Q: What does MACE-MPA-0 (machine-learned potential) give for orthorhombic Hf2TiNb2N5 (Immm) ((010) in-plane biaxial strain of +1.5%)?
A: The average volume per atom is 11 Å³/atom.

Task: estimate the MACE-MPA-0 (machine-learned potential) result for monoclinic TiNbN2 (C2/m) ((001) in-plane biaxial strain of -3%).
Answer: average volume per atom 10 Å³/atom